PBE0-D3(BJ)//ωB97X-D3(BJ) run on gas-phase dissociative ionization e⁻ + YCl2(NHtBu) → YCl2⁺ + NHtBu + 2 e⁻ (remark: not checked against measurements) finished: thermochemical threshold energy at 0 K = 10.56 eV
HSE06-D3(BJ)//r2SCAN+rVV10 with a ωB97M-V cluster correction run on otherwise hydrogen-covered germanium (001)-(2×1) surface, reaction GeH3SiH3(g) → GeH2SiH3* + H* (dissociative adsorption) at the two atoms of one dimer (bare Ge and bare Ge), 2.56 nm² supercell (remark: r2SCAN+rVV10 missed its lab check on barriers) finished: activation barrier (from the adsorbed state) = 0.76 eV, transition-state energy (relative to the separated reactants) = 0.10 eV, reverse barrier = 2.26 eV, overall barrier (largest rise from any state to a later one) = 0.76 eV
HSE06 hybrid DFT run on interstitial C near the interface of nitrided SiO2 on the polar faces of 4H-SiC, 0.6 Å into the amorphous SiO2 from interface 2, the C face, (000-1), of 4H-SiC against nitrided SiO2, bonded to 1 C + 3 Si at charge +2, bonded to 1 C + 2 Si at charge -4 (remark: one site in one model; a metastable level; includes a wider rearrangement of the stack; its depth differs with its charge; this method missed its lab check) finished: transition level above valence band of 4H-SiC (+1/0) = 0.13 eV, transition level below conduction band of 4H-SiC (+1/0) = 3.01 eV, transition level above valence band of amorphous SiO2 (+1/0) = 2.40 eV, transition level below conduction band of amorphous SiO2 (+1/0) = 5.07 eV
LAK on r2SCAN geometries run on a-InGaO (In:Ga = 1:1), O atom (neighbours Ga at 1.85 Å (which has 4 O), Ga at 1.89 Å (4 O), In at 2.15 Å (3 O); 3.87 Å from the defect) at an O vacancy holding one H (charge 0; as H on metal; the missing O was bonded to 3 In and 1 Ga; nearest metals Ga at 2.1 Å, In at 2.5 Å, In at 2.7 Å, In at 3.2 Å and In at 3.2 Å) (remark: not checked against measurements; a learned potential made the glass; this form is never the stable one in HSE06) finished: isotropic ¹⁷O hyperfine coupling = -51.4 MHz, principal ¹⁷O hyperfine value (smallest in size) = -42.0 MHz, principal ¹⁷O hyperfine value (middle in size) = -42.3 MHz, principal ¹⁷O hyperfine value (largest in size) = -70.0 MHz